[r2SCAN] alpha-yttrium trialuminide, aluminum-site gallium, 1 in 18: density of states within about 0.4 eV of the Fermi level = 0.309 states/eV per atom